TaScO4 (space group No. 88) | GW (G₀W₀@r²SCAN) | theoretical E_gap 5.58 eV
IrCo (space group Pnma), (100) surface, 9.1 Å film | GGA-PBEsol | total magnetic moment per atom 0.78 μB/atom
Fe2Co2PtNi3 (space group Pmm2) | HSE | maximum site-projected spin moment 3.476 Bohr magnetons
Ga2Rh2Sr (space group No. 67), substitutional Al on the Ga site (4-fold site), 1 out of 12 | GGA-PBEsol | substitution energy -0.16 eV
Nb2WMo (space group P4/mmm), neutral Nb vacancy, 32-atom cell | HISS | average DOS within approximately ±0.4 eV of the Fermi level 0.601 states/eV per atom
TiHf2N2 (space group No. 12) | GGA-PBEsol | ΔE_f -1.67 eV/atom
ordered Cd0.6Zn0.4S0.4Te0.6(100) surface (space group No. 44), d_slab = 8.6 Å | GGA-PBEsol | electron affinity χ 3.99 eV
InLa2Ge2 (space group No. 127) | MACE-MPA-0 (machine-learned potential) | ΔE_f -0.78 eV/atom